Computed values

1. clean GaAs(001) with the β2(2×4) reconstruction, reaction AsH3(g) → AsH2* + H* (dissociative adsorption) at the two atoms of one dimer (bare As and bare As), the dimer is a top one, 2.55 nm² cell: HSE06-D3(BJ)//r²SCAN+rVV10 (remark: r2SCAN+rVV10 missed its lab check on barriers; a higher saddle may lie on the way; the adsorbed state is at another site) activation barrier (from the adsorbed state) 2.48 eV
2. dried amorphous SiO2, with strained, exposed Si and 1.4 free OH per nm², N atom (in C3H8N; bonded to 2 C, and to Si of the surface; accepting an H bond from O) of reacted Hf(NEtMe)4 (split into C6H16HfN2 (on O and Si) and 2 × C3H8N (on Si)), coverage 0.69 per nm²: PBEsol ΔSCF on r²SCAN+rVV10 geometries (remark: not checked against measurements; one small patch, and a learned potential made the glass; the surface is metastable, as it has a lower form; other products may be lower) core-level N 1s binding-energy shift (relative to N bonded to 2 C and Hf in gaseous Hf(NEtMe)4) 1.31 eV